Calculated properties

chalcopyrite AgAlS2 (I-42d) was studied in hybrid DFT (HSE06), where its computed smallest direct gap equals 3.180 eV. In experiments on it, the band gap is 3.13 eV (chalcopyrite).
Within HSE06+D3(BJ), monoclinic ordered Mg2SI1.5Br0.5 (Cm) is found to have a lowest optical phonon at the zone centre (negative if imaginary) of 54.76 cm⁻¹.
orthorhombic TiNbRu4Co2 (Pmm2) was studied in SevenNet-0 (machine-learned potential), where its lowest optical phonon at the zone centre (negative if imaginary) equals 77.69 cm⁻¹.
rhombohedral Sr8SnPbO12 (R-3) (uniaxial strain ε = -1% along [11-20]) was studied in DFT (r2SCAN), where its median energy of the optical transitions equals 8.725 eV, its energy relative to the unstrained cell equals 0.613 meV/atom and its uniaxial stress, positive in tension equals -1.075 GPa.
Within DFT (r2SCAN), tetragonal Cs2VCl5Br (I4mm) is found to have a formation energy of -1.84 eV per atom.
rhombohedral Pb4MgSe4Te (R3m) was studied in GFN1-xTB (tight binding), where its shear modulus (Hill average) equals 28.28 GPa, its Young's modulus (Hill average) equals 75.41 GPa, its Poisson's ratio (Hill average) equals 0.334, its longitudinal speed of sound in a polycrystal equals 3.655 km/s, its transverse speed of sound in a polycrystal equals 1.827 km/s and its elastic Debye temperature equals 207.5 K.
Within DFT-PBEsol, BaLaNiSbO6 (Cm) (at 4 GPa) (remark: doubtful) is found to have a hole mass (harmonic mean over directions) of 1.513 m_e.
MgY2 (I4/mmm) was studied in DFT (r2SCAN), where its lattice constant a equals 3.759 Å, its lattice constant c equals 12.61 Å, its density equals 3.767 g/cm³, its mean distance to the nearest neighbour equals 3.281 Å, its shortest distance from Y to its first shell of neighbours equals 3.281 Å and its longest distance from Y to its first shell of neighbours equals 3.848 Å.